compound	symmetry	system	functional	remark	result
Heusler InAu2Zr	Fm-3m, No. 225	neutral Zr(In) defect, simulation box of 32 atoms	BLYP	-	density of electronic states g(E) within roughly 0.4 eV on either side of the Fermi level 0.450 states/eV per atom
Zr4AlGe7	C2	neutral Al-on-Ge antisite (site 5 of 5), 48-atom cell	LDA	-	density of electronic states g(E) within roughly 0.4 eV on either side of the Fermi level 0.246 states/eV per atom
Pt2ZrHf	P4mm, No. 99	-	PBEsol	-	density of electronic states g(E) within roughly 0.4 eV on either side of the Fermi level 0.868 states/eV per atom; polycrystalline shear modulus in the Voigt-Reuss-Hill approximation 54.87 GPa; Hill-averaged Young's modulus 143.6 GPa; c11 159.0 GPa; c12 86.45 GPa; c13 107.9 GPa
Al3GaHf2	R-3m, No. 166	-	HSE12	-	density of electronic states g(E) within roughly 0.4 eV on either side of the Fermi level 0.218 states/eV per atom
ZnCuRhHf	F222, No. 22	-	SG4	-	density of electronic states g(E) within roughly 0.4 eV on either side of the Fermi level 0.527 states/eV per atom
W4Nb	I4/m, No. 87	-	HISS	-	density of electronic states g(E) within roughly 0.4 eV on either side of the Fermi level 0.289 states/eV per atom
SrCu3	C2/m	La substituting for Sr (20-fold site), 1 in 9	PBEsol	-	density of electronic states g(E) within roughly 0.4 eV on either side of the Fermi level 0.478 states/eV per atom
Mg5Ca2As3N2	I4/mmm, No. 139	neutral C(i) defect, simulation box of 24 atoms	PBEsol	-	density of electronic states g(E) within roughly 0.4 eV on either side of the Fermi level 0.052 states/eV per atom
AuPdZr4	P4/mmm, No. 123	-	HISS	-	density of electronic states g(E) within roughly 0.4 eV on either side of the Fermi level 0.462 states/eV per atom
Al8Rh2Ir	P1, No. 1	-	MN15-L	-	density of electronic states g(E) within roughly 0.4 eV on either side of the Fermi level 0.301 states/eV per atom
ZnCoRh2Sc4	R-3m, No. 166	-	optB88-vdW	-	density of electronic states g(E) within roughly 0.4 eV on either side of the Fermi level 0.564 states/eV per atom
Bi2Te3-type In2Te3	-	Hg(In) defect, 1 in every 14 substituted	HISS	-	density of electronic states g(E) within roughly 0.4 eV on either side of the Fermi level 0.248 states/eV per atom
WV2CrN4	P-6m2, No. 187	O(N) defect (next to 3 V and 3 W), 1 in every 16 substituted	HSE12	-	density of electronic states g(E) within roughly 0.4 eV on either side of the Fermi level 0.398 states/eV per atom
AuRh4La2As3	P-4m2, No. 115	-	r2SCAN+SOC	-	density of electronic states g(E) within roughly 0.4 eV on either side of the Fermi level 0.557 states/eV per atom
Ta4V4Fe3Co	P4/nbm	-	HSE06	doubtful: the cell isn't fully relaxed	density of electronic states g(E) within roughly 0.4 eV on either side of the Fermi level 0.710 states/eV per atom; mixing energy relative to TaVCo and TaVFe in the P4/nbm structure -1.566 meV per atom
α-MoB2	-	Se(B) defect, 1 in every 16 substituted	r2SCAN	-	density of electronic states g(E) within roughly 0.4 eV on either side of the Fermi level 0.504 states/eV per atom
AlPd5Sc2	Pbam, No. 55	-	HSEsol	-	density of electronic states g(E) within roughly 0.4 eV on either side of the Fermi level 0.420 states/eV per atom
AlRuMnTi	F-43m, No. 216	Mo(Mn) defect, 1 in every 8 substituted	r2SCAN+rVV10	-	density of electronic states g(E) within roughly 0.4 eV on either side of the Fermi level 0.653 states/eV per atom; spin polarisation near the Fermi level -29.04 %; largest on-site spin moment 3.611 Bohr magnetons
Al4GaAg3La2	P-4m2, No. 115	neutral V(La) defect, simulation box of 30 atoms	HSE06	-	density of electronic states g(E) within roughly 0.4 eV on either side of the Fermi level 0.394 states/eV per atom
Zn2Rh4MgGe	P4/mmm, No. 123	-	PBEsol	-	density of electronic states g(E) within roughly 0.4 eV on either side of the Fermi level 0.334 states/eV per atom
GaAg3Ca3	P-1, No. 2	-	r2SCAN	-	density of electronic states g(E) within roughly 0.4 eV on either side of the Fermi level 0.555 states/eV per atom
SnGe13	P1	Ga substituting for Ge (site 12 of 13), 1 in 26	GFN1-xTB (tight binding)	-	density of electronic states g(E) within roughly 0.4 eV on either side of the Fermi level 0.162 states/eV per atom
Pd9Cr2Sb	P4/mmm, No. 123	neutral V(Cr) defect, simulation box of 24 atoms	HLE17	-	density of electronic states g(E) within roughly 0.4 eV on either side of the Fermi level 0.920 states/eV per atom; spin polarisation near the Fermi level 37.98 %; total spin moment ms of the cell 12.13 Bohr magnetons; largest on-site spin moment 4.088 Bohr magnetons
RhCoSb4	Pc, No. 7	-	optPBE-vdW	-	density of electronic states g(E) within roughly 0.4 eV on either side of the Fermi level 0.257 states/eV per atom
Nb2TiPtS8	P3m1, No. 156	W(Nb) defect (site 2 of 2), 1 in every 8 substituted	HISS	-	density of electronic states g(E) within roughly 0.4 eV on either side of the Fermi level 0.264 states/eV per atom
Ta2WV3C6	C2/m	neutral V vacancy (site 1 of 2), 24-atom cell	mBEEF	-	density of electronic states g(E) within roughly 0.4 eV on either side of the Fermi level 0.432 states/eV per atom
NiMn3Y2Si4	P-4m2, No. 115	-	PBEsol	-	density of electronic states g(E) within roughly 0.4 eV on either side of the Fermi level 0.639 states/eV per atom; spin polarisation near the Fermi level -2.36 %; largest on-site spin moment 2.018 Bohr magnetons
Sn3PtBa	I4mm, No. 107	Sb(Sn) defect (8-fold site), 1 in every 15 substituted	vdW-DF3-opt2	-	density of electronic states g(E) within roughly 0.4 eV on either side of the Fermi level 0.352 states/eV per atom
Zr7C2N5	C2/m, No. 12	neutral H(i) defect, simulation box of 42 atoms	LDA	-	density of electronic states g(E) within roughly 0.4 eV on either side of the Fermi level 0.286 states/eV per atom
Sb3Se2S	P1	-	r2SCAN+D3(BJ)	-	density of electronic states g(E) within roughly 0.4 eV on either side of the Fermi level 0.126 states/eV per atom
TiV2Ir	F-43m	Nb substituting for V (next to 4 Ti and 4 V), 1 in 16	PBEsol	-	density of electronic states g(E) within roughly 0.4 eV on either side of the Fermi level 0.798 states/eV per atom
Ga3Ti7Hf3Sb3	P-62m, No. 189	neutral Ti(Sb) defect, simulation box of 32 atoms	PBEsol	-	density of electronic states g(E) within roughly 0.4 eV on either side of the Fermi level 0.837 states/eV per atom